- amorphous InGaZnO4, hydroxyl's O at interstitial H (charge +1): LAK with a full core hole on r2SCAN geometries (remark: such values missed their lab check; a learned potential made the glass; some sites aren't minima in HSE06; some sites include a lasting rearrangement of the glass) average defect-induced shift in the oxygen K-edge absorption onset over the 9 sites with 1 In and 1 Ga bonded neighbours, each referenced to the same atom without the defect 1.98 eV, average defect-induced shift in the oxygen K-edge absorption onset over the 12 sites with 1 In and 2 Zn bonded neighbours, each referenced to the same atom without the defect 2.03 eV
- Ga-Zn-O in the amorphous phase (Ga:Zn at. ratio 5:1), O atom (neighbours Ga at 1.84 Å (which has 4 O), Zn at 2.04 Å (3 O), Zn at 2.06 Å (4 O), Zn at 2.10 Å (5 O); 2.65 Å from the defect) at an O vacancy (charge 0; the missing O was bonded to 1 Ga and 2 Zn; nearest metals Ga at 1.5 Å, Zn at 1.6 Å, Zn at 2.5 Å, Ga at 3.2 Å and Ga at 3.5 Å): r2SCAN with half a core hole (remark: such values missed their lab check; a learned potential made the glass) defect-induced shift of the same atom's O K-edge onset 0.03 eV, O K-edge XAS spectral centroid relative to that of the same atom in the absence of the defect -0.13 eV
- In-Ga-O in the amorphous phase (In:Ga at. ratio 3:1), O atom (of a hydroxyl; neighbours Ga at 2.00 Å (which has 6 O), In at 2.14 Å (6 O); H at 0.979 Å; 0.98 Å from the defect) at interstitial H (charge +1; as a hydroxyl; nearest metals Ga at 2.5 Å, In at 2.5 Å, Ga at 2.7 Å, In at 2.7 Å and Ga at 3.0 Å): r2SCAN with half a core hole (remark: such values missed their lab check; a learned potential made the glass; includes a lasting rearrangement of the glass) defect-induced shift of the same atom's O K-edge onset 1.62 eV, O K-edge XAS spectral centroid relative to that of the same atom in the absence of the defect 1.02 eV
- amorphous In-Ga-Zn oxide (In:Ga:Zn = 2:1:3), hydroxyl's O at interstitial H (charge +1): r2SCAN with a full core hole (remark: such values missed their lab check; a learned potential made the glass; some sites include a lasting rearrangement of the glass) mean O K-edge threshold shift with respect to the defect-free structure at the same site, 5 sites bonded to 1 In, 1 Ga and 1 Zn 1.61 eV, average defect-induced shift in the oxygen K-edge absorption onset over the 5 sites with 1 In and 2 Zn bonded neighbours, each referenced to the same atom without the defect 1.82 eV, site-matched ΔE0 of the O K edge onset relative to the pristine host, averaged over 5 sites bonded to 3 Zn 2.01 eV, mean O K-edge XAS centroid shift over 29 sites, relative to the same atom in the defect-free structure 0.96 eV, O K-edge XANES centroid shift vs. the same atom without the defect (min of 29 sites) 0.39 eV, highest value over 29 sites of the oxygen K-edge X-ray absorption centroid shift, referenced to the same atom without the defect 1.40 eV
- Ga-Zn-O in the amorphous phase (Ga:Zn at. ratio 1:5), O atom (of those within 4 Å) whose 1s level changes most at an O vacancy (charge 0): r2SCAN with a full core hole (remark: such values missed their lab check; a learned potential made the glass; some sites include a lasting rearrangement of the glass) defect-induced shift of the O K-edge XAS onset for the same atom (highest of 28 sites) -0.05 eV, 1σ(ΔE_onset) for O K-edge absorption over 28 sites 0.17 eV, average defect-induced shift in the oxygen K-edge absorption onset over the 8 sites with 1 Ga and 2 Zn bonded neighbours, each referenced to the same atom without the defect -0.34 eV, average defect-induced shift in the oxygen K-edge absorption onset over the 6 sites with 1 Ga and 3 Zn bonded neighbours, each referenced to the same atom without the defect -0.34 eV, site-matched ΔE0 of the O K edge onset relative to the pristine host, averaged over 3 sites bonded to 3 Zn -0.31 eV, site-matched ΔE0 of the O K edge onset relative to the pristine host, averaged over 9 sites bonded to 4 Zn -0.20 eV
- amorphous indium gallium zinc oxide with an atomic ratio of In:Ga:Zn = 4:1:1, O atom (of those within 4 Å) whose 1s level changes most at an O vacancy (charge 0): LAK with a full core hole on r2SCAN geometries (remark: such values missed their lab check; a learned potential made the glass; some sites may ionize in a larger cell; some sites aren't minima in HSE06; some sites include a lasting rearrangement of the glass) site-averaged O K-edge onset shift ΔE_onset (25 sites, relative to the same atom in the defect-free cell) -0.30 eV, shift in the O K-edge onset energy relative to the same atom in the defect-free structure, lowest value among 25 sites -0.88 eV, defect-induced shift of the O K-edge XAS onset for the same atom (highest of 25 sites) 0.54 eV, 1σ(ΔE_onset) for O K-edge absorption over 25 sites 0.34 eV, average defect-induced shift in the oxygen K-edge absorption onset over the 4 sites with 2 In and 1 Ga bonded neighbours, each referenced to the same atom without the defect -0.21 eV, average defect-induced shift in the oxygen K-edge absorption onset over the 3 sites with 2 In and 1 Zn bonded neighbours, each referenced to the same atom without the defect -0.50 eV
- In-Ga-O in the amorphous phase (In:Ga at. ratio 1:5), O atom (neighbours Ga at 1.88 Å (which has 4 O), Ga at 1.88 Å (4 O), Ga at 1.94 Å (4 O); 2.22 Å from the defect) at an O vacancy (charge +2; the missing O was bonded to 2 In and 2 Ga; nearest metals Ga at 1.7 Å, Ga at 2.2 Å, In at 2.5 Å, In at 2.9 Å and Ga at 3.1 Å): LAK with a full core hole on r2SCAN geometries (remark: such values missed their lab check; a learned potential made the glass; includes a lasting rearrangement of the glass) defect-induced shift of the same atom's O K-edge onset 0.61 eV, O K-edge XAS spectral centroid relative to that of the same atom in the absence of the defect -0.05 eV
- amorphous indium gallium zinc oxide with an atomic ratio of In:Ga:Zn = 1:2:1, O atom (neighbours Ga at 1.82 Å (which has 4 O), Ga at 1.87 Å (4 O), In at 2.27 Å (6 O); 2.66 Å from the defect) at an O vacancy (charge +2; the missing O was bonded to 2 Ga and 1 Zn; nearest metals Ga at 2.5 Å, Zn at 2.7 Å, Ga at 2.7 Å, Ga at 2.9 Å and Ga at 3.1 Å): LAK with a full core hole on r2SCAN geometries (remark: such values missed their lab check; a learned potential made the glass) defect-induced shift of the same atom's O K-edge onset -0.36 eV, O K-edge XAS spectral centroid relative to that of the same atom in the absence of the defect -0.25 eV
- amorphous indium gallium zinc oxide with an atomic ratio of In:Ga:Zn = 1:3:6, O atom (neighbours Zn at 1.95 Å (which has 4 O), Ga at 1.96 Å (3 O), Zn at 1.98 Å (4 O), In at 2.21 Å (5 O); 3.21 Å from the defect) at an O vacancy (charge 0; the missing O was bonded to 1 Ga and 2 Zn; nearest metals Zn at 1.3 Å, Ga at 1.6 Å, Ga at 2.8 Å, Zn at 2.9 Å and Zn at 3.4 Å): r2SCAN with a full core hole (remark: such values missed their lab check; a learned potential made the glass) defect-induced shift of the same atom's O K-edge onset 0.12 eV, O K-edge XAS spectral centroid relative to that of the same atom in the absence of the defect -0.11 eV
- amorphous indium gallium zinc oxide with an atomic ratio of In:Ga:Zn = 10:1:1, O atom (neighbours In at 2.05 Å (which has 5 O), In at 2.09 Å (6 O), In at 2.10 Å (4 O); 2.18 Å from the defect) at an O vacancy (charge +2; the missing O was bonded to 4 In; nearest metals In at 2.2 Å, In at 2.4 Å, In at 2.7 Å, In at 2.8 Å and In at 3.5 Å): r2SCAN with a full core hole (remark: such values missed their lab check; a learned potential made the glass) defect-induced shift of the same atom's O K-edge onset 0.06 eV, O K-edge XAS spectral centroid relative to that of the same atom in the absence of the defect 0.05 eV
- In-Ga-O in the amorphous phase (In:Ga at. ratio 1:2), O atom (neighbours Ga at 2.04 Å (which has 5 O), In at 2.14 Å (5 O), In at 2.26 Å (6 O), In at 2.26 Å (5 O); 2.24 Å from the defect) at an O vacancy (charge +2; the missing O was bonded to 3 In and 1 Ga; nearest metals In at 2.3 Å, In at 2.3 Å, Ga at 2.5 Å, In at 2.9 Å and Ga at 3.6 Å): r2SCAN with a full core hole (remark: such values missed their lab check; a learned potential made the glass; includes a lasting rearrangement of the glass) defect-induced shift of the same atom's O K-edge onset -0.01 eV, O K-edge XAS spectral centroid relative to that of the same atom in the absence of the defect -0.62 eV
- In-Zn-O in the amorphous phase (In:Zn at. ratio 1:5), O atom (neighbours Zn at 1.91 Å (which has 3 O), Zn at 1.98 Å (4 O), Zn at 2.05 Å (4 O), In at 2.27 Å (5 O); 1.65 Å from the defect) at an O vacancy (charge +2; the missing O was bonded to 4 Zn; nearest metals Zn at 1.9 Å, Zn at 2.2 Å, Zn at 2.5 Å, Zn at 2.5 Å and Zn at 3.3 Å): r2SCAN with a full core hole (remark: such values missed their lab check; a learned potential made the glass) defect-induced shift of the same atom's O K-edge onset 0.27 eV, O K-edge XAS spectral centroid relative to that of the same atom in the absence of the defect -0.28 eV
- amorphous In-Ga-Zn oxide (In:Ga:Zn = 1:4:1), O atom (neighbours Ga at 1.79 Å (which has 4 O), Ga at 1.88 Å (5 O), Ga at 2.21 Å (5 O); 3.57 Å from the defect) at an O vacancy (charge +2; the missing O was bonded to 1 In, 2 Ga and 1 Zn; nearest metals In at 2.4 Å, Ga at 2.5 Å, Zn at 2.7 Å, Ga at 2.8 Å and Zn at 3.2 Å): LAK with a full core hole on r2SCAN geometries (remark: such values missed their lab check; a learned potential made the glass; includes a lasting rearrangement of the glass) defect-induced shift of the same atom's O K-edge onset -0.36 eV, O K-edge XAS spectral centroid relative to that of the same atom in the absence of the defect -0.12 eV